Computed values

[r²SCAN+rVV10] Pm-3m YPd3(110) on F-43m BP(110): minimum atom–atom distance between film and substrate = 2.18 Å, interface dipole Δ = -1.00 eV